Calculated properties

r²SCAN+rVV10 gives the band of the bend of OH bonded to Hf and In (the higher in wavenumber of 2 such; one mode per cell) at the reacting site before the step O-HfCl3* + H2O → O-HfCl2(OH)* + HCl (earlier: HfCl4 binds at O-H and loses Cl as HCl) on amorphous InGaZnO4 with a surface OH density of 6.9 nm⁻² (1.2 nm² supercell) (remark: not checked against measurements; one small patch, and a learned potential made the glass; other bonds also changed, which the equation doesn't show) an infrared intensity (per cell, field normal to the surface) of 15 km/mol. DFT (PBEsol) gives the band of the umbrella of SiH3 bonded to Si (one mode per cell) at the reacting site after the step Si2H6(g) → Si2H5* + H* (at two neighbouring top atoms (bare Si and bare Si)) on otherwise H-covered Si(111) (1.2 nm² cell) (remark: not checked against measurements; the product may have lower forms; rough, from few k-points) an infrared intensity (per cell, summed over both in-plane directions) of 260 km/mol. DFT (PBEsol) predicts that the band of the antisymmetric N-C stretch of CH3 bonded to N (mixed with the rock of CH3 bonded to C; 2 modes per cell) at the reacting site after the step O-H* + Mo(NtBu)2(NMe2)2 → O-Mo(NtBu)2(NMe2)* + HNMe2 on OH-terminated α-cristobalite SiO2(101) with 4.9 single Si-OH groups per nm² (1.6 nm² supercell) (remark: not checked against measurements; the product may have lower forms; rough, from few k-points) has an infrared intensity (per cell, summed over both in-plane directions) of 7.8 km/mol. DFT (PBEsol) predicts that the band of the O-H stretch of hydrogen-bonded OH bonded to two Hf (3 modes per cell) at the reacting site before the step O-H* + TaCl5 → O-TaCl4* + HCl on hydroxylated monoclinic HfO2(-111), with 2.3 terminal OH and 2.3 bridging OH per nm² (1.3 nm² cell) (remark: not checked against measurements) has an infrared intensity (per cell, field normal to the surface) of 140 km/mol.